At the B3LYP-D4/C-PCM level, Ti–O bond cleavage in Ti(OH)F2-OTi(OH)3 (a cluster model of TiO2) by HCl in aqueous solution (microsolvated by 3 additional H2O, c(preassociated etchant) = 1 mol/L, entering ligand first adds to the metal center) (remark: this method missed its lab check; the vibrations don't confirm a saddle; the metal has fewer neighbors than in many solids, so may react far more easily than its film; the metal may hold too few waters; ωB97M-V's barriers on metals are below measured ones; forms with a further bridge, which can be much lower, were left out) shows a Gibbs energy rise at 25 °C (between the two points that set ωB97M-V's barrier) of 36.5 kJ/mol.
At the B3LYP-D4/C-PCM level, the cleavage of the Si–Si bond in the Si cluster model SiF3-SiH2OH by aqueous HF2⁻ (associative pathway, 3 additional explicit waters, etchant concentration 1 mol/L) (remark: this method missed its lab check) shows a Gibbs energy rise at 25 °C (between the two points that set ωB97M-V's barrier) of 75.2 kJ/mol.
According to B3LYP-D4/C-PCM, the cleavage of the Si–Si bond in the Si cluster model Si(SiH3)(OH)2-SiH3 by aqueous HF2⁻ (associative pathway, 6 additional explicit waters, etchant concentration 1 mol/L) (remark: this method missed its lab check) has a Gibbs energy rise at 25 °C (between the two points that set ωB97M-V's barrier) of 66.1 kJ/mol.
According to B3LYP-D4/C-PCM, the reaction of the F⁻ ion with Si(SiH3)3-H (a cluster model of Si) in water that breaks the Si-H bond (associative pathway, 4 additional explicit waters, etchant concentration 1 mol/L) (remark: this method missed its lab check) has a Gibbs energy rise at 25 °C (between the two points that set ωB97M-V's barrier) of 132.1 kJ/mol.
At the B3LYP-D4/C-PCM level, the aqueous cleavage of the Si-O bond of Si(OH)-O at a corner of the cube Si8O12, whose other corners bear H (a cluster model of SiO2) by acid hydrolysis with H3O⁺ (associative pathway, 3 additional explicit waters, etchant concentration 1 mol/L) (remark: this method missed its lab check; probably too high, as the hydronium must stay beside the bond) shows a Gibbs energy rise at 25 °C (between the two points that set ωB97M-V's barrier) of 103.3 kJ/mol.
At the B3LYP-D4/C-PCM level, the aqueous oxidation of the Si-H bond of SiH2(NH2)-H (a cluster model of hydrogen-rich nitride or polysilazane) by peracetic acid (multistep oxidation in 1 M etchant with 3 extra explicit solvent waters) (remark: this method missed its lab check; probably overstates the barrier, as another protonated group would leave first) shows a Gibbs energy rise at 25 °C (between the two points that set ωB97M-V's barrier) of 48.3 kJ/mol.
According to B3LYP-D4/C-PCM, the aqueous cleavage of the Si-C bond of Si(OH)2-CH2 in the ring Si(OH)2CH2(SiH2CH2)2 (a cluster model of SiC or SiCO) by HF (associative pathway, 3 additional explicit waters, etchant concentration 1 mol/L) (remark: this method missed its lab check; a lower path may exist) has a Gibbs energy rise at 25 °C (between the two points that set ωB97M-V's barrier) of 181.8 kJ/mol.
According to B3LYP-D4/C-PCM, HF-induced Si–O bond scission in Si(CH3)(OH)2–OSiH3 (low-k OSG cluster model) in water (1 extra explicit H2O, 1 M etchant, associative mechanism) (remark: this method missed its lab check) has a Gibbs energy rise at 25 °C (between the two points that set ωB97M-V's barrier) of 97.6 kJ/mol.
At the B3LYP-D4/C-PCM level, the aqueous cleavage of the Si-O bond of Si(OH)3-OPO(OH)2 (a cluster model of phosphosilicate glass) by HO2⁻ (keeping its O-O bond) (associative pathway, 3 additional explicit waters, etchant concentration 1 mol/L) (remark: this method missed its lab check) shows a Gibbs energy rise at 25 °C (between the two points that set ωB97M-V's barrier) of 71.7 kJ/mol.
According to B3LYP-D4/C-PCM, the aqueous cleavage of the Al-O bond of [Al(OH)3-OSi(OH)3]⁻ (a cluster model of a silicate of Al) by HF with H3O⁺ (microsolvated by 3 additional H2O, c(preassociated etchant) = 1 mol/L, entering ligand first adds to the metal center) (remark: this method missed its lab check; the metal has fewer neighbors than in many solids, so may react far more easily than its film; the metal may hold too few waters; ωB97M-V's barriers on metals are below measured ones; forms with a further bridge, which can be much lower, were left out) has a Gibbs energy rise at 25 °C (between the two points that set ωB97M-V's barrier) of 25.3 kJ/mol.
According to B3LYP-D4/C-PCM, SiH(GeH3)2-H + NH2O⁻ (aqueous Si-H cleavage, SiGe cluster model) (associative pathway, 3 additional explicit waters, etchant concentration 1 mol/L) (remark: this method missed its lab check) has a Gibbs energy rise at 25 °C (between the two points that set ωB97M-V's barrier) of 83.8 kJ/mol.
According to B3LYP-D4/C-PCM, the aqueous cleavage of the Ge-Ge bond of Ge(OH)3-GeH3 (a cluster model of germanium) by F⁻ with NH4⁺ (3 further explicit waters, etchant at 1 mol/L, its parts already together, associative path) (remark: this method missed its lab check; ωB97M-V's barriers for Ge and SiGe are far above those from measured etch rates) has a Gibbs energy rise at 25 °C (between the two points that set ωB97M-V's barrier) of 141.8 kJ/mol.